First-principles data

r²SCAN gives Ti5Ru [Cmmm] (uniaxial [100] strain of +3%, laterally clamped) a calculated electronic band gap of 0.00 eV.